Within r2SCAN+rVV10 with HSE06 band edges, Ni3Se2(10-11)/PdSe2(001) (remark: this method failed a lab check: a barrier's change between two metals on one substrate) is found to have a φBn of 0.29 eV.

BaBi2Ga2O7 (C2) was studied in r2SCAN meta-GGA, where its √⟨u_a²⟩ of Ba at 298 K equals 0.112 Å, its rms displacement of Ba along the b axis at 298 K equals 0.119 Å, its rms thermal displacement of Ba atoms parallel to c at 298 K equals 0.108 Å, its √⟨u_a²⟩ of Bi at 298 K equals 0.101 Å, its rms displacement of Bi along the b axis at 298 K equals 0.103 Å and its rms thermal displacement of Bi atoms parallel to c at 298 K equals 0.105 Å.

Within r2SCAN+rVV10 with HSE06 band edges, the SiGe(110)/MgGeP2(110) interface (remark: not checked against measurements) is found to have a conduction band offset Ec(film) − Ec(substrate) of 0.11 eV.

K3Na3CrBr8 (C2/m) was studied in r2SCAN with spin–orbit coupling, where its Cr orbital moment for magnetization along [−0.06 0 1] equals 0.003 Bohr magnetons.

potassium metaborate (R-3c) (at T = 300 K) was studied in r2SCAN meta-GGA, where its percentage contribution of four-phonon processes to the scattering of heat-carrying phonons equals 12 and its percentage of lattice thermal conductivity from wave-like tunnelling equals 26.

Within r2SCAN with HSE06 band edges, interstitial Ti in tetragonal BaTiO3 (P4mm) (in the growth that favours it most) (remark: further charges may be stable; By its imaginary polar vibration the perfect crystal would distort at 0 K, and these numbers are for the undistorted form) is found to have an E_form at the VBM (q = +4) of -8.40 eV and an E_form at the VBM (q = +3) of -5.92 eV.

Within r2SCAN with spin–orbit coupling, Ni5Zr (P6/mmm) is found to have an anisotropy constant K of 0.12 MJ/m³, a magnetic anisotropy ΔE of 0.011 meV per magnetic atom, an anisotropy field Ba of 1.2 T, a magnetic hardness parameter √(K/(μ₀M_s²)) of 1.52 and a theoretical (BH)_max of 13 kJ/m³.

A Mn substitutional on Mg in chalcopyrite MgGeSb2 (Δμ at the growth limit of lowest defect ΔHf) was studied in r2SCAN+rVV10 with HSE06 band edges, where its E_form at the VBM (q = +2) equals 1.19 eV, its E_form at the VBM (q = +1) equals 0.72 eV and its E_form at the VBM (q = 0) equals 0.40 eV.

The 197Au Mössbauer spectrum of ZnAuNiNb (P4mm) was studied in r2SCAN meta-GGA, where its quadrupole splitting ΔEQ of Au equals -0.35 mm/s, its electric field gradient Vzz at Au equals -3.30 ×10²¹ V/m² and its quadrupole asymmetry parameter for gold equals 0.00.

Cu2CrSe4 (I-42m) was studied in r2SCAN+rVV10, where its rms thermal displacement of Cu atoms parallel to c at 298 K equals 0.143 Å, its √⟨u_⊥c²⟩ of Cu at 298 K equals 0.109 Å, its rms thermal displacement of Cr atoms parallel to c at 298 K equals 0.102 Å, its √⟨u_⊥c²⟩ of Cr at 298 K equals 0.084 Å, its rms thermal displacement of Se atoms parallel to c at 298 K equals 0.124 Å and its √⟨u_⊥c²⟩ of Se at 298 K equals 0.111 Å.

Within r2SCAN meta-GGA, BaPdSe2O6 (C2/c) is found to have a √⟨u_a²⟩ of Se at 298 K of 0.126 Å, an rms displacement of Se along the b axis at 298 K of 0.111 Å, an rms thermal displacement of Se atoms parallel to c at 298 K of 0.109 Å, a √⟨u_a²⟩ of O at 298 K of 0.168 Å, an rms displacement of O along the b axis at 298 K of 0.132 Å and an rms thermal displacement of O atoms parallel to c at 298 K of 0.125 Å.

Within r2SCAN meta-GGA, a-WNiMo (atomic ratio W:Ni:Mo = 60:23:17) (remark: a learned potential made the glass) is found to have an elastic modulus of 172.202 GPa.